DFT results

one Bi atom on free-standing monolayer 1H-MoTe2 with O in place of one Te of the upper face, where it lands from above, in a periodic sheet of 63 atoms by r²SCAN+rVV10 → ε$_{HOMO}$ relative to E$_{vac}$ on the atom's side -5.09 eV, lowest unoccupied level relative to vacuum on the atom side -4.00 eV